Computed values

At the WC level, tetragonal FeCoSn4 in I422 shows a density of states within about 0.2 eV of the Fermi level of 0.734 states/eV per atom, a spin polarisation near the Fermi level of -34.44 % and a largest spin moment on one atom of 1.201 μB.
According to DFT (r2SCAN), Mn3Cu2Cd3 in Immm has a density of states within about 0.2 eV of the Fermi level of 0.399 states/eV per atom, a spin polarisation near the Fermi level of -34.10 % and a largest spin moment on one atom of 4.042 μB.
According to DFT (r2SCAN), monoclinic InHfZr2N4 in P2/m has a density of states within about 0.2 eV of the Fermi level of 0.325 states/eV per atom, a shear modulus (Hill average) of 127.2 GPa, a Young's modulus (Hill average) of 324.2 GPa, a Poisson's ratio (Hill average) of 0.275, a longitudinal speed of sound in a polycrystal of 6.708 km/s and a transverse speed of sound in a polycrystal of 3.740 km/s.
At the DFT (PBEsol) level, rhombohedral ordered In0.5Al0.5Se in R-3m shows a density of states within about 0.2 eV of the Fermi level of 0.111 states/eV per atom, a shear modulus (Hill average) of 23.83 GPa, a Young's modulus (Hill average) of 62.18 GPa, an elastic constant C11 of 95.58 GPa, an elastic constant C12 of 31.23 GPa and an elastic constant C13 of 33.58 GPa.
At the LAK level, BaOsN3 in Pmc21 shows a density of states within about 0.2 eV of the Fermi level of 0.169 states/eV per atom.
At the WC level, tetragonal HfPd8 in I4/mmm (+1% uniaxial strain along [001]) shows a density of states within about 0.2 eV of the Fermi level of 0.955 states/eV per atom.
At the DFT (r2SCAN) level, U3Si in I4/mcm shows a density of states within about 0.2 eV of the Fermi level of 1.847 states/eV per atom and an energy relative to the Pm-3m structure of -34.12 meV/atom.
According to r2SCAN+rVV10, trigonal SnPtS3Te in P3m1 has a density of states within about 0.2 eV of the Fermi level of 0.228 states/eV per atom.